{"formula": "3-atom palladium cluster supported on monolayer PtSe2 in the 1T phase", "case": "most stable structure located, not reacted with the substrate", "xc": "rev-vdW-DF2", "remark": "the same calculation in r2SCAN+rVV10 missed its lab check; a much lower form may have been missed; rests on an intact structure that is metastable against reacting with the surface; the heaped form may be barely stable, or a saddle", "binding energy per atom against isolated adatoms (positive if bound) [eV]": 0.21, "energy to detach one atom as an isolated adatom [eV]": 0.46, "energy per atom relative to the bulk metal [eV]": 1.35, "binding energy per atom against free atoms (positive if bound) [eV]": 2.67}
{"formula": "Pt_6 cluster on the clean RuAl(110) surface", "case": "most stable structure located, not reacted with the substrate", "xc": "RPBE", "remark": "the same calculation in r2SCAN+rVV10 missed its lab check; a larger cell may hold a lower, longer shape", "binding energy per atom against isolated adatoms (positive if bound) [eV]": 0.11, "energy to detach one atom as an isolated adatom [eV]": 0.12, "energy per atom relative to the bulk metal [eV]": -0.14, "binding energy per atom against free atoms (positive if bound) [eV]": 4.97, "energy to split into adsorbed clusters of 4 and 2 atoms [eV]": 0.46, "energy to split into adsorbed clusters of 3 and 3 atoms [eV]": -0.02}
{"formula": "a 4-atom Pd cluster on α-cristobalite SiO2(101) with 4.9 F per nm²", "case": "lowest form found, unreacted with the surface", "xc": "HSE06+D3(BJ)//r²SCAN+rVV10", "remark": "the same calculation in r2SCAN+rVV10 missed its lab check; an atom lies within the surface", "binding energy per atom against isolated adatoms (positive if bound) [eV]": 1.12}
{"formula": "3-atom Mo cluster on the hydroxylated m-HfO2 (-111) surface, with terminal and bridging OH coverages of 2.3 and 2.3 nm⁻²", "case": "most stable structure located, not reacted with the substrate", "xc": "rev-vdW-DF2", "remark": "the same calculation in r2SCAN+rVV10 missed its lab check; the intact adatom is only metastable", "binding energy per atom against isolated adatoms (positive if bound) [eV]": 1.91, "energy to detach one atom as an isolated adatom [eV]": 2.60}
{"formula": "2-atom Al cluster on the β-Si3N4(10-10) surface terminated by 4.5 NH2 and 4.5 NH per nm²", "case": "most stable structure located, not reacted with the substrate", "xc": "r²SCAN+rVV10", "remark": "this method missed its lab check; may include a change of the surface itself", "binding energy per atom against isolated adatoms (positive if bound) [eV]": 0.54, "energy to detach one atom as an isolated adatom [eV]": 1.07}
{"formula": "a 4-atom Fe cluster on monolayer h-BN", "case": "lowest form found, unreacted with the surface", "xc": "rev-vdW-DF2", "remark": "the same calculation in r2SCAN+rVV10 missed its lab check", "binding energy per atom against isolated adatoms (positive if bound) [eV]": 1.99, "energy to detach one atom as an isolated adatom [eV]": 2.83, "energy per atom relative to the bulk metal [eV]": 2.75, "binding energy per atom against free atoms (positive if bound) [eV]": 2.28, "energy to split into adsorbed clusters of 2 and 2 atoms [eV]": 2.92}
{"formula": "Co_5 cluster on the clean IrO2(110) surface", "case": "most stable structure located, not reacted with the substrate", "xc": "r²SCAN+rVV10", "remark": "this method missed its lab check; may include a change of the surface itself; the thin slab distorts", "binding energy per atom against isolated adatoms (positive if bound) [eV]": 0.44, "energy to detach one atom as an isolated adatom [eV]": 0.34, "binding energy per atom against free atoms (positive if bound) [eV]": 4.47}
{"formula": "4-atom Ni cluster on TiN(111) terminated by a complete F layer at the positions of the next N layer", "case": "most stable structure located, not reacted with the substrate", "xc": "r²SCAN+rVV10", "remark": "this method missed its lab check; rests on an intact structure that is metastable against reacting with the surface; an idealized termination", "binding energy per atom against isolated adatoms (positive if bound) [eV]": 1.05, "energy to detach one atom as an isolated adatom [eV]": 2.20, "energy per atom relative to the bulk metal [eV]": 2.57, "binding energy per atom against free atoms (positive if bound) [eV]": 2.28, "energy to split into adsorbed clusters of 2 and 2 atoms [eV]": 3.46}